Computed values

PtS2 (Fd-3m) by r2SCAN with spin-orbit coupling → share of Rashba's pattern in the conduction edge's spins in r2SCAN 0.00 %, valley splitting of the valence edge in r2SCAN 0.000 meV
NaMgScTeSe$_{2}$ (R3m, rhombohedral) by r2SCAN with spin-orbit coupling → share of Rashba's pattern in the conduction edge's spins in r2SCAN 39 %, share of the conduction edge's spins on one axis in r2SCAN 98 %, overall share of the conduction edge's spins on one axis in r2SCAN 50 %, valley splitting of the valence edge in r2SCAN 0.000 meV
Sn$_{5}$Ge (Ccce, orthorhombic) by r2SCAN with spin-orbit coupling → share of Rashba's pattern in the conduction edge's spins in r2SCAN 0.00 %, valley splitting of the valence edge in r2SCAN 0.000 meV